Calculated properties

N12 gives LaAuO2 in R-3m (+0.5% biaxial strain in the (0001) plane) a strain-induced change in total energy of 0.329 meV/atom and an average in-plane stress (tensile positive) of 0.808 GPa.

PBEsol predicts that Sr2MgAl in P4mm has a ⟨vF⟩ of 3.656 10⁵ m/s.

PET-OMat-S (machine-learned potential) predicts that Mg2ScCu in I4/mmm has a lowest zone-center optical phonon frequency (negative if imaginary) of 59.00 cm-1.

PET-MAD-S 1.6 (machine-learned potential) gives PtS (platinum monosulfide) in P42/m a lowest zone-center optical phonon frequency (negative if imaginary) of 84.54 cm-1.

PBEsol gives MgHg3S3Se in R3m a density ρ of 6.503 g/cm^3, an average nearest-neighbor distance of 2.524 Å, an a-axis length of 4.175 Å, a c lattice constant of 40.66 Å and a Mg-site bond length averaged over the 4 nearest neighbours of 2.483 Å.

MACE-MPA-0 (machine-learned potential) gives SiGe3 in R3m (+1.5% biaxial strain in the (0001) plane) a lowest zone-center optical phonon frequency (negative if imaginary) of 58.76 cm-1.

r2SCAN predicts that Al3As2Sb in P31m has a density ρ of 3.911 g/cm^3, an average nearest-neighbor distance of 2.492 Å, an a-axis length of 7.136 Å, a c lattice constant of 6.789 Å and an Al-site bond length averaged over the 4 nearest neighbours of 2.533 Å.

PBEsol predicts that Sc2AgGa3 in P3m1 has a single-crystal elastic constant C33 of 132.0 GPa, a single-crystal elastic constant C44 of 66.48 GPa, a Drude ħω_p (rms average over x, y and z) of 2.702 eV, a free-carrier plasma energy in the ab plane of 3.038 eV, an unscreened plasma frequency along c of 1.855 eV and an orientation-averaged ρλ product of 30.55 10⁻¹⁶ Ω m².

MS1 gives MgS in P4/nmm a calculated bandgap of 3.42 eV.

SevenNet-0 (machine-learned potential) gives ScZn2 in P-62m (remark: doubtful: it relaxed to a cell whose proportions differ from the given one's by over 8%) a bulk modulus of 79 GPa.

M06-SX predicts that LaScSb in I4/mmm has a calculated bandgap of 0.00 eV.

r2SCAN predicts that HfMnIrRh in F-43m has an a-axis length of 6.320 Å, a density ρ of 13.91 g/cm^3 and an average nearest-neighbor distance of 2.737 Å.